Calculated properties

Hf_In near the a-HfO2/a-In3GaZn2O8 interface, 2.4 Å into the amorphous In3GaZn2O8 from interface 1, at a site bonded to 6 O | TASK (remark: one site in one model; shallow levels aren't counted) | charge state stable throughout the band gap of amorphous In3GaZn2O8: 1 e
Ga_Al near the a-Al2O3/a-In3GaZn2O8 interface, 0.6 Å into the amorphous Al2O3 from interface 2, at a site bonded to 5 O | HISS (remark: one site in one model; shallow levels aren't counted) | charge state stable throughout the band gap of amorphous In3GaZn2O8: 0.00 e